{"formula": "HCl/Mo(110)", "xc": "detailed balance with unit sticking on optB88-vdW//rev-vdW-DF2", "remark": "the same calculation in rev-vdW-DF2 missed its lab check on binding energies; some starts fell apart, so it may be short-lived", "log10 of the desorption rate constant in s⁻¹ (200 °C)": 10.4, "log10 of the desorption rate constant in s⁻¹ (300 °C)": 11.0, "log10 of the desorption rate constant in s⁻¹ (400 °C)": 11.3}
{"formula": "SiF4 adsorbed on Si/Ti-terminated Ti5Si3(0001)", "xc": "detailed balance with unit sticking on rev-vdW-DF2", "remark": "this method missed its lab check on binding energies; the program warned about an electronic state", "log10 of the desorption rate constant in s⁻¹ (200 °C)": 1.2, "log10 of the desorption rate constant in s⁻¹ (300 °C)": 3.8, "log10 of the desorption rate constant in s⁻¹ (400 °C)": 5.6}
{"formula": "RuF3 adsorbed on Al-terminated RuAl(100)", "xc": "detailed balance with unit sticking on rev-vdW-DF2", "remark": "this method missed its lab check on binding energies; some starts fell apart, so it may be short-lived", "log10 of the desorption rate constant in s⁻¹ (200 °C)": -49.9, "log10 of the desorption rate constant in s⁻¹ (300 °C)": -37.9, "log10 of the desorption rate constant in s⁻¹ (400 °C)": -29.5}
{"formula": "HI adspecies on the Si termination of Mo5Si3(110)", "xc": "detailed balance with unit sticking on rev-vdW-DF2", "remark": "this method missed its lab check on binding energies; some starts fell apart, so it may be short-lived", "log10 of the desorption rate constant in s⁻¹ (200 °C)": 10.3, "log10 of the desorption rate constant in s⁻¹ (300 °C)": 11.1, "log10 of the desorption rate constant in s⁻¹ (400 °C)": 11.7}
{"formula": "MoBr3 on Si-terminated tetragonal MoSi2(112)", "xc": "detailed balance with unit sticking on optB88-vdW//rev-vdW-DF2", "remark": "the same calculation in rev-vdW-DF2 missed its lab check on binding energies", "log10 of the desorption rate constant in s⁻¹ (200 °C)": -33.6, "log10 of the desorption rate constant in s⁻¹ (300 °C)": -24.5, "log10 of the desorption rate constant in s⁻¹ (400 °C)": -18.2}
{"formula": "SiI2/Cu(111)", "xc": "detailed balance with unit sticking on optB88-vdW//rev-vdW-DF2", "remark": "the same calculation in rev-vdW-DF2 missed its lab check on binding energies; some starts fell apart, so it may be short-lived", "log10 of the desorption rate constant in s⁻¹ (200 °C)": -5.9, "log10 of the desorption rate constant in s⁻¹ (300 °C)": -2.0, "log10 of the desorption rate constant in s⁻¹ (400 °C)": 0.8}
{"formula": "Ir(acac)(CO)2 adsorbed on Ir(111)", "case": "acac: acetylacetonate", "xc": "detailed balance with unit sticking on optB88-vdW//rev-vdW-DF2", "remark": "the same calculation in rev-vdW-DF2 missed its lab check on binding energies", "log10 of the desorption rate constant in s⁻¹ (200 °C)": -13.0, "log10 of the desorption rate constant in s⁻¹ (300 °C)": -7.5, "log10 of the desorption rate constant in s⁻¹ (400 °C)": -3.7}
{"formula": "cyclo[C(CH3)(SiH3)CHCHCHCH] adsorbed on Sc/Si-terminated ScSi(010) (axes c < a < b)", "xc": "detailed balance with unit sticking on RPBE//rev-vdW-DF2", "remark": "the same calculation in rev-vdW-DF2 missed its lab check on binding energies; the program warned about an electronic state", "log10 of the desorption rate constant in s⁻¹ (200 °C)": 10.4, "log10 of the desorption rate constant in s⁻¹ (300 °C)": 11.8, "log10 of the desorption rate constant in s⁻¹ (400 °C)": 12.8}